DFT results

Compound & Symmetry & System & Method & Remark & Result \\
\hline
electron-attachment-induced H2O loss from gas-phase GaCl(OH2) giving GaCl⁻ & - & - & PBE0-D3(BJ)//ωB97X-D3(BJ) & not checked against measurements & thermochemical onset at 0 K 0.03 eV \\
α-ThSi2-type LaSi2 & I41/amd & r2SCAN structure & HSE06 + Boltzmann transport with a constant mean free path & the same calculation in r2SCAN missed its lab check & Hall carrier density at 295 K from the absolute value of the average Hall coefficient 7.05 ×10²² cm⁻³; Hall mobility at 295 K divided by the mean free path in nm 0.601 cm²/(V s) \\